DFT results

SCAN+rVV10 gives Nb2Pt3 [#71] a density of states within about 0.2 eV of the Fermi level of 0.548 states/eV per atom.